According to rev-vdW-DF2//r²SCAN+rVV10, the reaction O-SiH(NMe2)2* + H2O → O-SiH(NMe2)(OH)* + HNMe2 (co-reactant's ligand exchange; following O-H* + SiH(NMe2)3 → O-SiH(NMe2)2* + HNMe2; the grafted Si is bonded to one O of the surface) on amorphous SiO2 with 4.1 OH/nm² (1.45 nm² cell) (remark: not checked against measurements; one patch of a glass that a learned potential made; the by-product is still bonded) has an energy of reaction from isolated reactants to adsorbed products, before any product desorbs of -0.37 eV and an energy cost of desorbing the gaseous product from the surface of 0.14 eV.
At the RPBE//rev-vdW-DF2 level, the reaction CH2C(O)CHCO* + O* → CHC(O)CHCO* + OH* on Ru(10-11) (remark: not checked against measurements) shows a reaction energy with each species adsorbed separately of 0.76 eV.
At the optB88-vdW//r²SCAN+rVV10 level, the reaction aniline → NHPh* + H* (by N-H scission, opening one of the surface's Si-Si bonds) on Si(100)-(2×1), with one NH2 and one H on each dimer, and every NH2 on the same side of the row (1.18 nm² cell) (remark: not checked against measurements) shows a ΔE, separated reactants → adsorbed products of -0.78 eV.
At the rev-vdW-DF2 level, the reaction Al(Me-amd)* → Al* + Me-amd* on Al-terminated θ-CuAl2(001) (Me-amd: N,N'-dimethylacetamidinate) (remark: this method puts whole depositions too far uphill) shows a reaction energy with each species adsorbed separately of -0.28 eV.
According to r²SCAN+rVV10, the etch step (*N)2SiF2 + HCl(g) → (*N)SiClF2 + *NH (HCl breaking the Si-N back bond; once the site has reacted with 1 HF) on amorphous Si3N4 surface terminated with 4.3 NH2 and 4.3 NH per nm² (at the Si that starts bonded to F at 1.59, F at 1.61, N at 1.73 and N at 1.75 Å, whose 1.73 Å bond breaks, 1.16 nm² cell) (remark: not checked against measurements; one patch of a glass that a learned potential made; one site of one small amorphous model; other bonds change too; the surface is metastable, as it has a lower form) has an energy of reaction from isolated reactants to product at the most favorable site sampled of -0.88 eV.
According to RPBE//rev-vdW-DF2, the reaction Rh(cod)* → Rh(cyclo[CCH2CH2CHCHCH2CH2CH])* + H* on Rh(211) (cod: 1,5-cyclooctadiene) (remark: this method puts whole depositions too far uphill) has a reaction energy with each species adsorbed separately of -0.15 eV.
According to rev-vdW-DF2, the reaction Hf(NH3)Cl2* → HfCl2* + NH3* on Hf/N-terminated HfN(100) (remark: this method puts whole depositions too far uphill; the program warned about an electronic state) has a reaction energy with each species adsorbed separately of -0.02 eV.
At the HSE06-D3(BJ)//r²SCAN+rVV10 level, the reaction butanal → butanal* (bound by its C and its O) on amorphous MoO3 with 4.1 OH/nm² (model of the native oxide on Mo) (1.46 nm² cell) (remark: not checked against measurements; one patch of a glass that a learned potential made) shows a ΔE, separated reactants → adsorbed products of -0.71 eV.
According to r²SCAN+rVV10//rev-vdW-DF2, the reaction SiBrCH3* → SiCH3* + Br* on Si-terminated C49-TiSi2(021) (axes a < c < b) (remark: not checked against measurements) has a reaction energy with each species adsorbed separately of -0.74 eV.
At the r²SCAN+rVV10//rev-vdW-DF2 level, the surface reaction CH2CH_ads → C2H2_ads + H_ads on NiSi(010) terminated by both Ni and Si atoms (axis convention b < a < c) (remark: not checked against measurements) shows a reaction energy with each species adsorbed separately of -0.13 eV.
According to rev-vdW-DF2, the reaction Mo(CH2CHCH2)Cp(CO)2* → Mo(CH2CHCH2)(CO)2* + (Cp)* on Mo(321) (remark: this method puts whole depositions too far uphill) has a reaction energy with each species adsorbed separately of -1.44 eV.
According to RPBE//rev-vdW-DF2, the loss of one Cl atom from adsorbed Al(C2H5)Cl to the Al/Co-terminated CoAl(110) surface, leaving Al(C2H5)* and Cl* (remark: this method puts whole depositions too far uphill) has a reaction energy with each species adsorbed separately of -0.20 eV.